Computed values

Crystal & Case & Method & Remark & d$_{min}$(O_molecule–Hf_surface) [Å] & net charge of the adsorbed molecule by Bader charge analysis [e] \\
\hline
amorphous HfO2 with 6.7 OH per nm² & acetone adsorbed, 1.19 nm² cell & r²SCAN+rVV10 & one patch of a glass that a learned potential made & 2.33 & 0.01 \\